DFT results

Calculations on the (F$_\text{C}$ + Sc$_\text{Si}$) complex in 4H-SiC (4H polytype, charge 0, on the C site with 4 Si at 1.89 Å and the Si site with 4 C at 1.89 to 1.90 Å) with DFT-r2SCAN (remark: such values missed their lab check) yield an initial-state C 1s core-level shift ΔE$_B$ with respect to the perfect crystal for the atom at 5.0 Å from the defect centre of 0.34 eV.